Computed values

## the aqueous cleavage of the Al-N bond of Al(OH)2(H2O)-NH2 (a cluster model of AlN) by HF, 3 further explicit waters, etchant at 1 mol/L, a path on which the metal first binds the new group
ωB97M-V/SMD//B3LYP-D4 results
remark: this method missed its lab check; the change with temperature is unreliable; the metal has fewer neighbors than in many solids, so may react far more easily than its film; the metal may hold too few waters; ωB97M-V's barriers on metals are below measured ones
Gibbs energy barrier at 80 °C (largest rise from the reactants or any minimum reached first): 35.3 kJ/mol
log10 of the Eyring rate per bond in s⁻¹ (80 °C, 1 mol/L of etchant): 7.6